Computed values

With rev-vdW-DF2, we obtain for RuF adsorbed on Ru(0001) a shortest bond from adsorbate Ru to surface Ru of 2.39 Å and a Ru–F bond length in the adsorbate of 1.87 Å.